First-principles data

BaSrTl2I6 [R3] / r2SCAN / hole mass (harmonic mean over directions) 1.016 m_e / median energy of the optical transitions 6.241 eV
Li₇TaO₆ [R3], (10-10) biaxial strain, ε∥ = +1%, ε⊥ = 0 / GLLB-SC / hole mass (harmonic mean over directions) 1.512 m_e
delafossite CuInO2 [R-3m], +2.25% shear strain between [0001] and [11-20] / r2SCAN+rVV10 (remark: doubtful) / hole mass (harmonic mean over directions) 3.117 m_e
wurtzite CdSe, [11-20], [0001] shear strain component = +6.75% / r2SCAN / hole mass (harmonic mean over directions) 0.275 m_e / energy relative to the unstrained cell 5.263 meV/atom / shear stress 0.865 GPa [experiment: unstrained CdSe (P63mc): hole mass 0.6 m_e]
Pb2Zn2SeTe3 [P3m1] / LDA / hole mass (harmonic mean over directions) 0.451 m_e
C₃H₆N₁₀O₃ [P1] / mBEEF / hole mass (harmonic mean over directions) 2.036 m_e
Ba₂HfSe₄ [P2₁/m], [100], [010] shear strain component = +3.38% / r2SCAN (remark: doubtful) / hole mass (harmonic mean over directions) 1.421 m_e
In₂Ga₃P₄Sb [Cm] / GAM / hole mass (harmonic mean over directions) 0.186 m_e
InAlPSb [Pmc2₁] / MS2 / hole mass (harmonic mean over directions) 0.271 m_e
CaPb₂Hf₃O₉ [Cmmm], under 1.5 GPa / vdW-DF-cx (remark: doubtful) / hole mass (harmonic mean over directions) 1.652 m_e
Zn4SSe3 [Amm2], -1.5% uniaxial strain along [010], other dimensions held / PBEsol / hole mass (harmonic mean over directions) 0.278 m_e / energy relative to the unstrained cell 2.009 meV/atom / uniaxial stress, positive in tension -1.795 GPa
Ba₃Lu₂Se₆ [I4/mmm] / vdW-DF-C09 / hole mass (harmonic mean over directions) 0.533 m_e
CdH2 [Pbcn] / vdW-DF-C09 / hole mass (harmonic mean over directions) 0.415 m_e / shear modulus (Hill average) 20.57 GPa / Young's modulus (Hill average) 55.16 GPa / Poisson's ratio (Hill average) 0.341 / longitudinal speed of sound in a polycrystal 3.892 km/s / transverse speed of sound in a polycrystal 1.913 km/s
Mg6Te5Se [C2/m], +1.2% shear strain between [001] and [010] / r2SCAN-L (remark: doubtful) / hole mass (harmonic mean over directions) 0.407 m_e
C₁₆H₁₁N₃ [P-1], under 3 GPa / rVV10 / hole mass (harmonic mean over directions) 1.536 m_e
W2TiS5Te [Cm] / r2SCAN+D3(BJ) (remark: doubtful: the gap is so narrow that the bands may be inverted) / hole mass (harmonic mean over directions) 1.283 m_e